First-principles data

r2SCAN run on tetragonal Sc4ZrTaCo6 (I4/mmm) finished: enthalpy of formation = -0.33 eV per atom